Simulation summary

crystal; symmetry; case; theory; remark; result
WSi2; I4/mmm, no. 139; substitutional S on the Si site at a stacking fault on the (110) plane, R = 1/4[1-11]; RPBE on r2SCAN geometries; not checked against measurements; "segregation energy (on the site nearest the fault plane, negative if bound) 0.338 eV; segregation energy (on the lowest site near the fault, negative if bound) 0.014 eV"
bare (0001)-oriented β-Si3N4 surface; -; "surface Si atom (bonded to 3 N, and to O of the adsorbate; 0.6 Å below the adsorbate-free surface's top heavy atom) beside adsorbed atomic O, adsorbed at an areal density of 0.67/nm²"; r2SCAN+rVV10; "the surface is metastable, as it has a lower form; a bond of the surface opens"; "shortest bond length Si-N 1.75 Å; longest bond length Si-N 1.88 Å; bond length Si-O (to the adsorbate) 1.65 Å"
alpha-quartz SiO2; P3221, no. 154; silicon-site chromium (Cr_Si), charge +1, spin 1/2, about C2 symmetry, nucleus: O with 1 Si at 1.67 Å and 1 Cr at 1.68 Å, 1.68 Å from the atom with the most spin, mean of 2 alike; PBEsol on HSE06 geometries; -; "isotropic ¹⁷O hyperfine coupling a 0.16 MHz; axial ¹⁷O hyperfine coupling b (A∥ = a + 2b) -10.4 MHz; quadrupole coupling eQVzz/h of ¹⁷O -3.83 MHz; net spin on the atom (in its Voronoi cell) 0.039 electrons"
HBr/m-HfO2(-111) at a coverage of 1.5 HBr per nm², starting from the clean surface; -; cell area 1.31 nm²; r2SCAN+rVV10; from a provisional projection; "mean ICOHP of the intact back bonds to Hf before the modification (surface O bonded to 1 H of the added atoms) -7.00 eV; mean ICOHP of the intact back bonds to Hf after the modification (surface O bonded to 1 H of the added atoms) -4.32 eV"
dissociation of adsorbed AlH3Br into adsorbed AlH2Br and H on the Al/Sc-terminated Al3Sc(111) surface; -; -; rev-vdW-DF2; "this method missed its lab check; the saddle has no imaginary mode on a rigid slab; the saddle is mainly another motion than the bond's breaking"; activation barrier from the adsorbed reactant 0.01 eV
product-side complex along the gas-phase abstraction path from RuCl4 + SiH3 to RuCl3 + SiH3Cl; -; in the doublet electronic state; PW6B95-D3(BJ)//ωB97X-D3(BJ); "not checked against measurements; a ground state's spin is unsure"; enthalpy at 298 K relative to the separated reactants -280.0 kJ/mol
amorphous In-Ga-Zn-O (In:Ga:Zn = 1:4:1); -; "O atom (bonded to 1 In and 2 Ga; 2.34 Å from the defect) at interstitial H (charge -1; as a hydroxyl; nearest metals Ga at 2.4 Å, Ga at 2.5 Å, Ga at 2.9 Å, In at 3.1 Å and Ga at 3.3 Å)"; HSE06 on r2SCAN geometries; "such values missed their lab check; a learned potential made the glass; metals trap two of the electrons, and in HSE06 such forms are almost never as stable as charge +1; the sign means little, as η is near 1"; quadrupole coupling C_Q of ¹⁷O 5.12 MHz
a-InGaZnO4 at a low density of 5.53 g/cm³; -; "Ga atom (bonded to 4 O; 3.81 Å from the defect) at interstitial H (charge +1; as a hydroxyl; nearest metals Zn at 2.5 Å, Ga at 2.5 Å, Zn at 2.5 Å, Ga at 2.7 Å and Zn at 3.0 Å)"; HSE06 on r2SCAN geometries; "such values missed their lab check; a learned potential made the glass"; quadrupole coupling C_Q of ⁷¹Ga -12.3 MHz
amorphous In-Ga-Zn-O (In:Ga:Zn = 1:1:4); -; "O atom (bonded to 1 Ga and 3 Zn; 3.33 Å from the defect) at an O vacancy holding one H (charge -1; as H on metal; the missing O was bonded to 4 Zn; nearest metals Zn at 1.5 Å, Zn at 1.7 Å, In at 2.1 Å, Zn at 2.7 Å and Zn at 3.3 Å)"; r2SCAN meta-GGA; "such values missed their lab check; a learned potential made the glass; it may ionize in a larger cell; metals trap two of the electrons, and in HSE06 such forms are almost never as stable as charge +1"; "quadrupole coupling C_Q of ¹⁷O 2.85 MHz; field-gradient asymmetry η 0.52"
Si-I; -; cobalt at a substitutional site (Co_Si), charge 0, spin 1/2, about C3v symmetry, nucleus: Co with 4 Si at 2.31 to 2.33 Å, part of the defect and with the most spin; HSE06 hybrid DFT; "transition-metal guests' couplings missed their lab check; not fully relaxed; may be spin-contaminated; the orbital term is left out, and may be large"; "principal ⁵⁹Co hyperfine value (smallest in size) 54.9 MHz; principal ⁵⁹Co hyperfine value (middle in size) -176 MHz; principal ⁵⁹Co hyperfine value (largest in size) -176 MHz; core-polarization part of the isotropic ⁵⁹Co hyperfine coupling -447 MHz"
cyclo[C(CH2CH3)(SiI3)CHCHCHCH](ads) on NiSi2(111), Si-terminated; -; -; rev-vdW-DF2; -; "zero-point energy change on adsorption 0.01 eV; net Bader charge on the adsorbate -1.10 e; work function change on adsorption (one adsorbate per 1.54 nm²) -0.07 eV; highest harmonic wavenumber of the adsorbate 3110 cm-1"
gaseous WCl5(AsH3); -; name: (arsine)pentachlorotungsten; ωB97M-V//ωB97X-D3(BJ); -; "W 5d share of the extra electron's orbital in the relaxed anion 66 %; Cl 3p share of the extra electron's orbital in the relaxed anion 30 %; root-mean-square radius of the extra electron's orbital in the relaxed anion 1.8 Å"